According to r²SCAN, a single phosphorus impurity atom in NbZrC₂ (#166) has a C-site substitutional solution enthalpy of P of 0.74 eV, a solution energy of P on the C site at saturation of 1.89 eV and a relaxation volume of P on the C site of 10.6 Å^3.
At the r²SCAN level, a single phosphorus impurity atom in V₂TiC₂ (#71) shows a C-site substitutional solution enthalpy of P of 0.58 eV, a solution energy of P on the C site at saturation of 2.99 eV and a relaxation volume of P on the C site of 10.1 Å^3.
At the r²SCAN level, a single phosphorus impurity atom in V₃Ti₂C₄ (#12) shows a C-site substitutional solution enthalpy of P of 0.67 eV, a solution energy of P on the C site at saturation of 2.78 eV and a relaxation volume of P on the C site of 9.8 Å^3.
According to r²SCAN, a single phosphorus impurity atom in V₂Zr₂C₃ (#12) has a C-site substitutional solution enthalpy of P of -0.41 eV, a solution energy of P on the C site at saturation of 2.21 eV and a relaxation volume of P on the C site of 9.1 Å^3.